Computed values

r2SCAN+rVV10//rev-vdW-DF2 run on cyclo[CH2CH2CH2CH2CH] adsorbed on Al-terminated RuAl(100) (remark: the same calculation in rev-vdW-DF2 missed its lab check) finished: ΔEf [CH4(g)/H2(g) reference] = 3.87 eV
rev-vdW-DF2 with HSE06 band edges run on ferroelectric orthorhombic HfO2, copper interstitial, Δμi = 0 for all elements, relative to the elemental phases (remark: a lower state may be missing; not checked against measurements) finished: formation energy ΔEf with the Fermi level at the center of the bandgap = 3.66 eV, stable charge state q at midgap EF = 1 e
HSE06+rVV10 on r2SCAN+rVV10 geometries run on one Sc atom on free-standing monolayer 1T-PtSe2 with one Se vacancy in the upper face, where it lands from above, in a periodic sheet of 47 atoms finished: HOMO energy relative to the vacuum level on the atom's side = -5.44 eV, LUMO level, with the atom-side vacuum level as zero = -5.09 eV
PBEsol + a wind-force scattering model run on Pt-Al compound Pt2Al3 (P-3m1), jump of one host Pt atom into a neighboring Pt vacancy, 4.21 Å hop along (1, 1, 0) in fractional coordinates (remark: the same calculation in r2SCAN missed its lab check; its sign is often wrong in transition metals; the jump passes through an intermediate minimum) finished: electromigration wind-force coefficient K, Z*_wind × ρ, with j parallel to the jump vector (negative = force in the direction of electron flow) = -469 μΩ·cm
rev-vdW-DF2//r2SCAN+rVV10 run on otherwise clean silicon (001)-2×1 surface with one germanium atom just beneath the site, reaction SiH3* → SiH2* + H* (decomposition of an adsorbed fragment; the group's H moves to a surface Si atom that is three or more bonds from its site, and its Si atom bonds to a surface Si atom that is bonded to its site) at the two atoms of one dimer (Si-SiH3 and Si-H), slab model with a 2.36 nm² lateral cell (remark: not checked against measurements; a bare dimer is flat rather than buckled in some state; other bonds change too; the product isn't quite the equation's) finished: E_rxn = 0.96 eV
r²SCAN run on zinc-blende BP (F-43m), interstitial Mg, charge +2 finished: on-site IFC of Mg (isotropic) = 21.2 eV/Å²
r²SCAN run on amorphous InGaO_x (In/Ga = 1/2), Ga atom (bonded to 5 O; 3.43 Å from the defect) at an O vacancy (charge 0; the missing O was bonded to 1 In and 2 Ga; nearest metals Ga at 1.4 Å, Ga at 2.0 Å, In at 2.1 Å, Ga at 3.4 Å and Ga at 3.4 Å) (remark: such values missed their lab check; a learned potential made the glass) finished: ⁷¹Ga quadrupole coupling constant (C_Q) = -23.0 MHz, asymmetry parameter of the nuclear quadrupole interaction = 0.20
HSE run on V_O + F near the interface of a-SiO2 on a-InGaZnO4, depth in a-SiO2 = 5.6 Å, relative to interface 1 (remark: one site in one model; not checked against measurements) finished: Eb (positive if bound) vs. interstitial F 3.8 Å into amorphous SiO2, EF at mid-gap of amorphous InGaZnO4 = 3.29 eV, E_bind (> 0 if bound) relative to interstitial F 3.8 Å into amorphous SiO2, EF at CBM (a-InGaZnO4) = 3.29 eV
optB88-vdW//rev-vdW-DF2 run on bond-scission step SiI3N(C(CH3)(NCH(CH3)2))(CH(CH3)2)(ad) → I(ad) + SiI2N(C(CH3)(NCH(CH3)2))(CH(CH3)2)(ad) on the Si-terminated (111) facet of NiSi2 (remark: the same calculation in rev-vdW-DF2 missed its lab check; a lower, chelated state may have been missed; the barrier may be too low, as DFT didn't follow the whole path) finished: activation energy from the adsorbed reactant = 0.25 eV
ωB97X-D3(BJ) run on gaseous Sn(OH)(dmamp)⁻, doublet, rearranged, anion of: (1-dimethylamino-2-methyl-2-propoxo)(hydroxo)tin finished: ZPE = 5.746 eV
CCSD(T)//PBE0-D3(BJ) run on gas-phase reaction Hf(SiCl3)(NMe2)3 → Hf(NMe2)3 + SiCl3 (remark: not checked against measurements) finished: bond strength as the dissociation enthalpy at T = 298 K = 344.8 kJ/mol
r2SCAN+rVV10//rev-vdW-DF2 run on the reaction HCOOH* + I* → HCOO* + HI* on Mo(110) (remark: the same calculation in rev-vdW-DF2 missed its lab check; the top lies below the separated reactants or products) finished: activation energy Ea (reference: reactants adsorbed separately) = 1.41 eV